Computed values

scheelite-type CsTcO4 (space group I41/a, no. 88) | r2SCAN | net magnetic moment μ: 0.00 μ_B/atom